Computed values

ordered K1.5Na0.5AuAs in P21/m, No. 11 | r2SCAN with spin-orbit coupling | r2SCAN spin splitting at the valence band maximum: 0.000 meV | Rashba spin-orbit coupling strength at the top of the valence band in r2SCAN: 0.00 eV Å | spin splitting at the bottom of the conduction band with the r2SCAN meta-GGA: 0.000 meV | r2SCAN Rashba coefficient α_R at the CBM: 0.00 eV Å | r2SCAN VBM valley splitting: 0.000 meV
Cs1 N2 O6 Tl1 in R3m, No. 160 | r2SCAN with spin-orbit coupling | r2SCAN spin splitting at the valence band maximum: 0.000 meV | Rashba spin-orbit coupling strength at the top of the valence band in r2SCAN: 0.00 eV Å | spin splitting at the bottom of the conduction band with the r2SCAN meta-GGA: 16 meV | r2SCAN Rashba coefficient α_R at the CBM: 0.20 eV Å | proportion of conduction band edge spin polarization along one axis, r2SCAN meta-GGA: 50 %
CsK2Au3Bi2 in R-3m | r2SCAN with spin-orbit coupling | r2SCAN spin splitting at the valence band maximum: 0.000 meV | Rashba spin-orbit coupling strength at the top of the valence band in r2SCAN: 0.00 eV Å | spin splitting at the bottom of the conduction band with the r2SCAN meta-GGA: 0.000 meV | r2SCAN Rashba coefficient α_R at the CBM: 0.00 eV Å | r2SCAN VBM valley splitting: 0.000 meV
Ge1 Se3 Sn2 in P3m1, No. 156 | r2SCAN with spin-orbit coupling | r2SCAN spin splitting at the valence band maximum: 115 meV | Rashba spin-orbit coupling strength at the top of the valence band in r2SCAN: 1.42 eV Å | r2SCAN share of the spin texture along one axis near the VBM: 77 % | spin splitting at the bottom of the conduction band with the r2SCAN meta-GGA: 124 meV | r2SCAN VBM valley splitting: 0.000 meV
TlGaSn2Se6 (thallium gallium tin selenide) in P1, No. 1 | r2SCAN with spin-orbit coupling | r2SCAN spin splitting at the valence band maximum: 22 meV | Rashba spin-orbit coupling strength at the top of the valence band in r2SCAN: 0.16 eV Å | r2SCAN share of the spin texture along one axis near the VBM: 59 % | overall single-axis fraction of the VBM spin texture (r2SCAN): 57 % | spin splitting at the bottom of the conduction band with the r2SCAN meta-GGA: 26 meV
LiBiO2 in P2/c | r2SCAN with spin-orbit coupling | r2SCAN spin splitting at the valence band maximum: 0.000 meV | Rashba spin-orbit coupling strength at the top of the valence band in r2SCAN: 0.00 eV Å | spin splitting at the bottom of the conduction band with the r2SCAN meta-GGA: 0.000 meV | r2SCAN Rashba coefficient α_R at the CBM: 0.00 eV Å | r2SCAN VBM valley splitting: 0.000 meV
F6 In2 Si1 in Fm-3m, No. 225 | r2SCAN with spin-orbit coupling | r2SCAN spin splitting at the valence band maximum: 0.000 meV | Rashba spin-orbit coupling strength at the top of the valence band in r2SCAN: 0.00 eV Å | spin splitting at the bottom of the conduction band with the r2SCAN meta-GGA: 0.000 meV | r2SCAN Rashba coefficient α_R at the CBM: 0.00 eV Å | r2SCAN VBM valley splitting: 0.000 meV
In1 Si1 Te4 Tl1 in I-4, No. 82 | r2SCAN with spin-orbit coupling | r2SCAN spin splitting at the valence band maximum: 152 meV | spin splitting at the bottom of the conduction band with the r2SCAN meta-GGA: 4 meV | r2SCAN VBM valley splitting: 152 meV
Lu2AgCuTe4 (lutetium silver copper telluride) in P-4, No. 81 | r2SCAN with spin-orbit coupling | r2SCAN spin splitting at the valence band maximum: 1 meV | Rashba spin-orbit coupling strength at the top of the valence band in r2SCAN: 0.10 eV Å | spin splitting at the bottom of the conduction band with the r2SCAN meta-GGA: 0.000 meV | r2SCAN VBM valley splitting: 0.000 meV
KLiCdSe2 (potassium lithium cadmium selenide) in P3m1, No. 156 | r2SCAN with spin-orbit coupling | r2SCAN spin splitting at the valence band maximum: 0.000 meV | Rashba spin-orbit coupling strength at the top of the valence band in r2SCAN: 0.01 eV Å | spin splitting at the bottom of the conduction band with the r2SCAN meta-GGA: 0.000 meV | r2SCAN Rashba coefficient α_R at the CBM: 0.03 eV Å | r2SCAN VBM valley splitting: 0.000 meV
Cl1 I1 Pb1 in Pnma, No. 62 | r2SCAN with spin-orbit coupling | r2SCAN spin splitting at the valence band maximum: 0.000 meV | Rashba spin-orbit coupling strength at the top of the valence band in r2SCAN: 0.00 eV Å | spin splitting at the bottom of the conduction band with the r2SCAN meta-GGA: 0.000 meV | r2SCAN Rashba coefficient α_R at the CBM: 0.00 eV Å | r2SCAN VBM valley splitting: 0.000 meV
PbGa2O4 (lead gallium oxide) in Ama2, No. 40 | r2SCAN with spin-orbit coupling | r2SCAN spin splitting at the valence band maximum: 11 meV | Rashba spin-orbit coupling strength at the top of the valence band in r2SCAN: 0.11 eV Å | r2SCAN share of the spin texture along one axis near the VBM: 63 % | overall single-axis fraction of the VBM spin texture (r2SCAN): 63 % | spin splitting at the bottom of the conduction band with the r2SCAN meta-GGA: 244 meV
K1 Lu1 Po3 Zn1 in Cmcm, No. 63 | r2SCAN with spin-orbit coupling | r2SCAN spin splitting at the valence band maximum: 0.000 meV | Rashba spin-orbit coupling strength at the top of the valence band in r2SCAN: 0.00 eV Å | spin splitting at the bottom of the conduction band with the r2SCAN meta-GGA: 0.000 meV | r2SCAN Rashba coefficient α_R at the CBM: 0.00 eV Å | r2SCAN VBM valley splitting: 0.000 meV
Br2 Nb1 O1 in P-1, No. 2 | r2SCAN with spin-orbit coupling | r2SCAN spin splitting at the valence band maximum: 0.000 meV | Rashba spin-orbit coupling strength at the top of the valence band in r2SCAN: 0.00 eV Å | spin splitting at the bottom of the conduction band with the r2SCAN meta-GGA: 0.000 meV | r2SCAN Rashba coefficient α_R at the CBM: 0.00 eV Å | r2SCAN VBM valley splitting: 0.000 meV
LaBiWO6 (lanthanum bismuth tungsten oxide) in Pc, No. 7 | r2SCAN with spin-orbit coupling | r2SCAN spin splitting at the valence band maximum: 17 meV | spin splitting at the bottom of the conduction band with the r2SCAN meta-GGA: 154 meV | r2SCAN Rashba coefficient α_R at the CBM: 0.62 eV Å | proportion of conduction band edge spin polarization along one axis, r2SCAN meta-GGA: 100 % | r2SCAN overall share of conduction-band-edge spins along a single axis: 100 %
Cu4 I2 S1 in C2, No. 5 | r2SCAN with spin-orbit coupling | r2SCAN spin splitting at the valence band maximum: 62 meV | Rashba spin-orbit coupling strength at the top of the valence band in r2SCAN: 0.22 eV Å | r2SCAN share of the spin texture along one axis near the VBM: 52 % | overall single-axis fraction of the VBM spin texture (r2SCAN): 52 % | spin splitting at the bottom of the conduction band with the r2SCAN meta-GGA: 3 meV